DFT results

Formula & Case & Theory & Wiberg bond order between iron and the coordinated carboxyl oxygen & Wiberg bond order from Fe to the ligand's alcohol OH & Smallest WBI between Fe and a coordinated water molecule & Largest Fe–O(water) Wiberg bond index \\
\hline
Fe(C$_{4}$H$_{5}$O$_{6}$)(H$_{2}$O)$_{4}$²⁺ (aq) & octahedral, sextet, ligand bound by 1 alcohol OH and 1 carboxyl O, protonated at alcohol O, carboxyl O and coordinated alcohol O; ligand, in any protonation state: L-tartrate & ωB97M-V/SMD//B3LYP-D4 with no outer waters & 0.45 & 0.20 & 0.23 & 0.26 \\